Calculated properties

AlAsPTl (Pmm2) by PET-OMAD-S (machine-learned potential) → lowest optical phonon at the zone centre (negative if imaginary) 59.42 cm⁻¹
Ge₂Si₃Sn (P3m1), under biaxial strain of +3.6% in the (0001) plane, other dimensions fixed by PET-OMat-S (machine-learned potential) (remark: without LO-TO splitting) → highest zone-center phonon 387 cm-1
spinel zirconium(IV) nitride by HSE06@PBE → calculated smallest direct gap 1.982 eV [experiment: Zr3N4 (cubic (c-Zr3N4), I-43d): band gap 1.6 eV]
TaNbRu₅Co intermetallic (Immm) by DFT-r2SCAN → calculated band gap 0.00 eV